First-principles data

PBE run on Hf3TaC4 [Pm-3m, cubic] finished: volume = 12.2 Å³ per atom
PBE run on PbBr2 [P42/mnm, tetragonal], +1% biaxial strain in the (001) plane finished: hole mass (harmonic mean over directions) = 0.829 m_e